{"compound": "KPbMoF6", "space_group": "P-31c", "method": "r²SCAN+U shifted to the HSE06 gap", "long-wavelength limit of the optical refractive index n∞": 1.60, "electronic part of the relative permittivity (εel)": 2.57, "index of refraction n for 589 nm light": 1.63, "birefringence Δn at long wavelengths": 0.055, "refractive-index anisotropy at 589 nm": 0.057, "Abbe number": 34}